## Na2Mn2(C2O4)3·2H2O [P2_1/c, No. 14]
r2SCAN+U+rVV10 results
G: 11.6 GPa
Young's modulus of elasticity: 31.0 GPa
negative ratio of transverse to axial strain: 0.34
crystal density: 2.36 g/cm³
bulk modulus of elasticity: 25.0 GPa
universal elastic anisotropy index: 2.7

## Ir1 Mg1 Sn4 [I4/mcm, No. 140]
r2SCAN results
real part of the dielectric function at 633 nm: 2.8
imaginary part of the relative permittivity at 633 nm: 26

## quadruple perovskite YMn3Al4O12
r2SCAN+U results
minimum Al–O interatomic distance: 1.90 Å
minimum Mn–O interatomic distance: 1.92 Å
minimum Y–O interatomic distance: 2.53 Å

## Cu2 Mg2 Si1 [C2/c, No. 15]
r2SCAN results
spectral width of the hyperbolic regime: 0.00 eV
⟨ε2^inter⟩ (800–2500 nm): 44